First-principles data

Within DFT (r2SCAN), Hf3Te in P4/nmm is found to have a formation energy of -0.38 eV per atom.

Within r2SCAN+rVV10, SrNi4Bi12 in Im-3 is found to have a formation energy of -0.11 eV per atom.

Cd3(PO4)2 in P21/c was studied in DFT (r2SCAN), where its formation energy equals -2.04 eV per atom.

Within DFT (r2SCAN), CuBe2 in Fd-3m is found to have a formation energy of -0.15 eV per atom.

Within DFT (PBEsol), Ba7Cu16AlO16 in I-42m is found to have a formation energy of -1.31 eV per atom.

Within r2SCAN+rVV10, Ag3PbS4 in I-42m is found to have a formation energy of -0.09 eV per atom.

Within r2SCAN+rVV10, CrCd4In7Sn4As16 in I-4 is found to have a formation energy of -0.23 eV per atom.

Pr7UN8 in Fm-3m was studied in r2SCAN+rVV10, where its formation energy equals -1.61 eV per atom.